Simulation summary

Calculations on a freestanding 2.2 nm (100) film of TaN (Fm-3m) (10 atomic layers thick, [001] transport direction, T = 300 K) with RPBE on rescaled r2SCAN geometries (remark: not checked against measurements) yield a ballistic conductance normalised to width of 26.4 G₀/nm, a specific ballistic conductance G_b/A of 0.922 ×10¹⁵ S/m², a ballistic G/A as a fraction of the bulk value of 0.635 and a conductivity relative to bulk at the same constant relaxation time of 0.464.

With rev-vdW-DF2, we obtain for the reaction Si3H8* → SiH3SiH2* + SiH3* on Si-terminated PtSi(011) (axes b < a < c) precovered with 15.8 Si per nm² (1.58 nm² cell) (remark: the search may have missed a lower arrangement of the layer) a transition-state Si–Si bond length for the bond being broken of 2.62 Å, a rigid-slab imaginary frequency at the first-order saddle point, given as a positive number of 235 1/cm, a net Bader charge of the adsorbate at the transition state of 0.01 e and a ZPE difference between transition state and initial state of -0.04 eV.

Calculations on a surface O atom (bonded to 3 Zn, and to In of the adsorbate; 0.1 Å above the adsorbate-free surface's top heavy atom; one of 2 alike) beside the adsorbed product of the step InMe3 → InMe2* + Me* on clean (10-10) surface of wurtzite ZnO (θ = 0.75 nm⁻²) with HSE06 ΔSCF on r2SCAN+rVV10 geometries (remark: its lab check passed, but had no case like this; the product may have lower forms) yield an O 1s core-level binding energy (CLBE, from the surface's pre-adsorption vacuum level, aligned to one measured peak) of 534.90 eV and an O 1s binding energy shift relative to the substrate peak of -0.47 eV.

With r2SCAN+rVV10, we obtain for the removal of one surface atom as Zr(g) on initially bare ZrN(100), after replacing 7.2 N per nm² by 2 O each (0.84 nm² surface cell) (remark: not checked against measurements; a rebuilt layer, which a real surface needn't reach; an upper bound) a lowest removal energy found among the sites, with any ligands supplied by the surface of 7.73 eV.

Calculations on an O atom (bonded to 1 In, 1 Ga and 1 Zn; 3.41 Å from the defect) at an O vacancy holding two H (charge +2; as one H on metal and a hydroxyl; the missing O was bonded to 1 In and 2 Ga; nearest metals Ga at 1.9 Å, In at 2.1 Å, Ga at 2.5 Å, In at 3.1 Å and Ga at 3.5 Å) in a-In–Ga–Zn–O with cation ratio In:Ga:Zn = 2:3:1 with LAK on r2SCAN geometries (remark: such values missed their lab check; a learned potential made the glass) yield a nuclear quadrupole coupling constant C_Q of ¹⁷O of -5.18 MHz.

With r2SCAN+rVV10, we obtain for the etch step (*Cl)(*SH)2ZnCl → the surface without it + ZnCl2(g) (ZnCl2 leaving; once the site has reacted with 2 HCl) on bare ZnS(110) (zinc-blende phase) (1.22 nm² surface cell) (remark: not checked against measurements; no saddle was found) an E_a of 1.24 eV.

With r2SCAN meta-GGA, we obtain for a K-for-Si substitution in Si2CN4 (Aea2) a Q_Bader(K), q = +3 of 0.87 e, a Q_Bader(K), q = +1 of 0.86 e, a Q_Bader(K), q = -1 of 0.85 e, a Q_Bader(K), q = -2 of 0.84 e and a Q_Bader(K), q = -3 of 0.83 e.

Calculations on the reaction N-Zr(NEtMe)3* + NH3 + NH3 → N-Zr(NH2)(NEtMe)2* + HNEtMe + NH3 (co-reactant's ligand exchange; following N-H* + Zr(NEtMe)4 → N-Zr(NEtMe)3* + HNEtMe; the grafted Zr is bonded to one NH and one NH2 of the surface) on (0001) face of β-Si3N4 bearing 6.0 NH2 and 6.0 NH per 100 Å² (1.50 nm² supercell) with HSE06-D3(BJ)//r2SCAN+rVV10 (remark: not checked against measurements) yield an overall reaction energy ΔE (isolated reactants → isolated products) of 0.07 eV, a ΔE_rxn (separated reactants → separated products, best site found) of -0.17 eV, a net energy change for adsorption plus surface reaction, starting from separated reactants and excluding product desorption of -0.30 eV and an E_des, both gas-phase products of 0.37 eV.

With RPBE on rescaled rev-vdW-DF2 geometries, we obtain for S_Ti in TiSi2(131) (C54 phase, Si/Ti termination, site depth 2.8 Å) (axis convention a < b < c, S relaxes away from the substitutional site) (remark: the same calculation in rev-vdW-DF2 missed its lab check on pure metals; metastable, as a structure with a displaced host atom lies lower) a substitution energy ΔE_sub (S reservoir: H2S gas minus H2, Ti reservoir: solid Ti) of 3.98 eV and a seg. energy (ref. like site at depth 4.6 Å, negative favors this site) of 0.09 eV.

Calculations on gaseous SnH3(tBu) (name: (tert-butyl)trihydridotin) with binary-encounter-Bethe (BEB) theory on G0W0 levels//ωB97X-D3(BJ) (remark: not checked against measurements) yield an E(σ_max) for electron-impact ionization of 66 eV.

Calculations on a complex of a Zn-for-Sn substitution and a Ta-for-Sn substitution in cassiterite (SnO2) (lowest-energy structure taken separately for each charge) with HSE06 hybrid DFT (remark: not checked against measurements) yield a relaxation volume in charge state 0 of 0.3 Å³.

Calculations on a Zn atom (with a share of the trapped electrons; neighbours O at 2.02, 2.02 and 2.04 Å; nearest metal In at 2.75 Å; 1.69 Å from the defect) at an O vacancy (charge 0; the missing O was bonded to 3 In and 1 Zn; nearest metals Zn at 1.7 Å, In at 2.0 Å, In at 2.2 Å, In at 2.8 Å and Zn at 3.0 Å) in a-In–Ga–Zn–O with cation ratio In:Ga:Zn = 5:1:3 with LAK ΔSCF on r2SCAN geometries (remark: not checked against measurements; a learned potential made the glass; it may ionize in a larger cell) yield a XPS chemical shift ΔE_b of the Zn 2p level relative to its mean in the defect-free film of -0.25 eV.

With binary-encounter-Bethe (BEB) theory on G0W0 levels//ωB97X-D3(BJ), we obtain for gaseous Ir(OAc) (name: (acetato)iridium) (remark: not checked against measurements; a ground state's spin is unsure) an electron-impact ionisation rate coefficient for Maxwellian electrons at kT = 2 eV of 8.8e-16 m³/s, an electron-impact ionisation rate coefficient for Maxwellian electrons at kT = 3 eV of 5.4e-15 m³/s, an electron-impact ionisation rate coefficient for Maxwellian electrons at kT = 5 eV of 2.8e-14 m³/s and an electron-impact ionisation rate coefficient for Maxwellian electrons at kT = 10 eV of 1.2e-13 m³/s.

With r2SCAN+rVV10, we obtain for the band of the antisymmetric Ru-N stretch of NH2 bonded to two Ru (2 modes per cell) at the reacting site after the step N2H4 → NH2* + NH2* (N2H4 dissociates at its N-N bond) on bare Ru(0001) surface (cell area 1.0 nm²) (remark: not checked against measurements; the product may have lower forms) an IR band intensity per simulation cell (electric field along the surface normal) of 0.0 km/mol.

Calculations on an ordered monolayer of the amine C4H11N (R-NH2 → RNH2*, R = butyl) on uncoated beta-Mo2N(001) (grafting density 5.54 molecules/nm², 1 per simulation cell) with r2SCAN+rVV10 on rev-vdW-DF2 geometries (remark: not checked against measurements; r2SCAN+rVV10's magnetism here may be an artefact; the uncoated surface has a lower, rebuilt form) yield a per-molecule reaction energy ΔE_r (from the uncoated surface and gaseous reactant, ΔE_r < 0 favorable) of -1.39 eV.

With HSE06 hybrid DFT, we obtain for Fe on Si's site in HfSiO4 (I41/amd) (remark: less sure for a partly filled d or f shell; the host's gap may be too narrow; this method missed its lab check) an ε(1+/0) − E_v of 1.15 eV, an E_c − ε(1+/0) of 6.09 eV, an ε(0/1−) − E_v of 1.96 eV, an E_c − ε(0/1−) of 5.28 eV, an ε(1−/2−) − E_v of 5.21 eV and an E_c − ε(1−/2−) of 2.04 eV.

With DFT-LDA, we obtain for polar Pca2₁ HfO2 containing Y on 6.25% of cation sites together with compensating O-site vacancies on 1.56% of O sites (uniform cation-plane-crossing switching path through Pbcm (oxygen crosses), (111) film, ε_biax = -1%, one quasirandom Hf30Y2O63 cell) (remark: not checked against measurements) a ferroelectric switching barrier of 157.5 meV per formula unit, a relative energy of the reversed state (initial state = 0, dopants not redistributed) of 5.8 meV per formula unit and a half of the polarisation reversal 2P_s along the c-axis of 66.4 μC/cm².

Calculations on the etch step (*O)3SiBr + HF(g) → (*O)3SiF + HBr(g) (HF replacing Br) on single-silanol-terminated (101) surface of α-cristobalite SiO2 with a hydroxyl density of 4.9 nm⁻² (1.63 nm² surface cell) with r2SCAN+rVV10 (remark: this method missed its lab check on barriers) yield an activation energy from the adsorbed state of 1.64 eV.

Calculations on a lone Bi ad-atom on Rh(100) with r2SCAN+rVV10 (remark: this method missed its lab check on barriers; the program warned about an electronic state) yield a lowest hopping diffusion barrier of 0.903 eV.

Calculations on the reaction N(surface) + 3 HF(g) → 3 F(surface) + NH3(g) on initially bare GaN(10-10), after replacing 4.1 N per nm² by 3 F each (0.99 nm² surface cell) with RPBE//r2SCAN+rVV10 (remark: not checked against measurements) yield a mean reaction energy between zero coverage and this coverage of -2.83 eV and a ΔE_r averaged over the coverage interval starting at 3.0 nm⁻² and ending at this coverage of -2.39 eV.

With r2SCAN meta-GGA, we obtain for a Ca-for-Si substitution in TiSi (Pnma) (chemical-potential range limited by precipitation of the pure elements or by vacancies forming spontaneously, without other compounds as competing phases) (remark: not checked against measurements) a solution energy of Ca under Ti-rich conditions, relative to bulk Ca of 3.50 eV and a solution energy of Ca under Si-rich conditions, relative to bulk Ca of 5.11 eV.

Calculations on decomposition of Al(CH3)2Cl* to Al(CH3)2* + Cl* on Al/Co-terminated CoAl(110) preloaded with 6.6 Cl/nm² (surface cell area 0.91 nm²) with harmonic transition-state theory on rev-vdW-DF2 (remark: this method missed its lab check on clean surfaces' barriers; an adsorbed state may be short-lived; the program warned about an electronic state; the layer rearranges into a higher form than its reference, and a lower one may exist; no saddle, and the path may rise further; may be too fast, as any rise to the separated fragments isn't counted) yield a base-10 logarithm of the forward reaction rate constant in s⁻¹ at 200 °C of 7.9, a base-10 logarithm of the forward reaction rate constant in s⁻¹ at 300 °C of 8.7 and a base-10 logarithm of the forward reaction rate constant in s⁻¹ at 400 °C of 9.3.

Calculations on a complex of a missing In atom and a Ga-for-In substitution in bixbyite In2O3 (Ia-3) (6-fold O-coordinated In site (mean distance 2.19 Å) and 6-fold O-coordinated In site (mean distance 2.19 Å), total magnetic moment 1 μB for q = -2 and 0 μB for q = -3, metastable configuration for q = -3) with r2SCAN meta-GGA (remark: one charge is never the lowest (negative U); the host also self-traps holes; such values missed their lab check) yield a luminescence band width at 0 K for capture of a hole by the defect with charge -3 of 0.31 eV.

Calculations on an ordered monolayer of the phosphonic acid C6H2F5O3P (R-PO(OH)2 → RPO3H* + ½ H2, R = pentafluorophenyl) on bare Pt(111) (4.28 molecules per nm², 2 per cell) with BEEF-vdW on rev-vdW-DF2 geometries (remark: this kind of calculation missed its lab check; such changes were mostly too negative) yield a work function change upon coating of -0.20 eV.

Calculations on titanium- and carbon-doped cubic rocksalt AlN (8.33% of cation sites and 8.33% of anion sites, respectively) (zero pressure, one Al44Ti4C4N44 SQS) with DFT (PBEsol) (remark: the same calculation in r2SCAN+rVV10 missed its lab check) yield a total energy relative to the wurtzite structure of 156.0 meV per formula unit.

Calculations on β-Ga2O3 (space group C2/m) doped with 1.6×10²¹ cm⁻³ Mn (4.17% substitution on the Ga sublattice) (periodically repeated neutral dopants, site with 6 O neighbors and point symmetry m, r2SCAN lattice constants of the pristine host, no SOC) with HSE06 on r2SCAN geometries (remark: not checked against measurements; another form is close in energy, and other methods may prefer it) yield a relative conduction band velocity at E_F assuming one electron per dopant (doped over undoped, with the dopant-array band-folding correction) of 0.97, a spectral weight of the unfolded conduction band at the hypothetical E_F for n = N_dopant of 96 %, a site-projected CB weight on Mn (at the filling level for 1 electron/dopant) of 2.0 % and a site-projected conduction-band weight (replaced atom, before doping, at the level reached with one electron per dopant) of 2.1 %.

With RPBE//r2SCAN+rVV10, we obtain for the removal of one surface atom as SiI2(g) on Si(110), with one H on each top Si atom, after replacing 9.6 H per nm² by I (1.25 nm² cell) (remark: not checked against measurements; a rebuilt layer, which a real surface needn't reach; an upper bound) a lowest removal energy found among the sites, with any ligands supplied by the surface of 0.83 eV.

Calculations on an O atom (bonded to 3 Ga; 3.65 Å from the defect) at an O vacancy (charge 0; the missing O was bonded to 3 Ga; nearest metals Ga at 2.1 Å, Ga at 2.1 Å, Ga at 2.3 Å, Ga at 3.0 Å and Ga at 3.2 Å) in amorphous Ga2O3 with r2SCAN meta-GGA (remark: such values missed their lab check; a learned potential made the glass) yield a nuclear quadrupole coupling constant C_Q of ¹⁷O of 4.58 MHz and an asymmetry parameter of the nuclear quadrupole interaction of 0.56.

With DD-r2SCAN, we obtain for a substitutional Rh impurity in cubic diamond (C) (spin-polarized, total moment 1 μB at charge state 0 and 0 μB at charge state -1) (remark: the spin is unsure) a mass-weighted lattice relaxation ΔQ between the 0 and -1 charge states of 2.21 amu^½ Å and a maximum atomic displacement between charge states 0 and -1 of 0.19 Å.

Calculations on a C atom (in C5H5; bonded to H and 2 C, and to Ir of the surface; one of 5 alike) of reacted MgCp2 (split into C5H5Mg (on Ir) and C5H5 (on Ir)) on pristine Ir(111) (θ = 0.98 nm⁻²) with PBEsol ΔSCF on r2SCAN+rVV10 geometries (remark: not checked against measurements; other products may be lower) yield a core-level C 1s binding-energy shift (relative to C bonded to H, 2 C and Mg in gaseous MgCp2, after adding the adsorbate-free surface's work function) of -0.13 eV.

With ωB97M(2) with measured sublimation enthalpies and rev-vdW-DF2's formation energy of the solid, we obtain for the reaction Mo((CH3)3CN)2(N(CH3)2)2(g) + 2 SiH3Cl(g) → MoSi2(s) + 2 (CH3)3CNH2(g) + 2 CH3NCH2(g) + H2(g) + 2 HCl(g) (remark: the same calculation in ωB97M-V missed its lab check) a ΔH_rxn(298 K) of -0.05 eV.

With LAK on r2SCAN geometries, we obtain for an O atom (bonded to 2 Ga and 1 Zn; 3.65 Å from the defect) at an O vacancy holding two H (charge 0; as two H on metals; the missing O was bonded to 1 In, 1 Ga and 1 Zn; nearest metals Zn at 2.1 Å, Ga at 2.2 Å, In at 2.6 Å, Ga at 2.8 Å and Zn at 3.1 Å) in a-In–Ga–Zn–O with cation ratio In:Ga:Zn = 1:4:1 (remark: such values missed their lab check; a learned potential made the glass) a nuclear quadrupole coupling constant C_Q of ¹⁷O of 5.80 MHz.